oxygen on Ru(0001), after 1000 L of O2 at 250 K
functional: r²SCAN (VASP)
E_ads of the last O atoms: -2.06 eV
⟨E_ads(O)⟩: -2.47 eV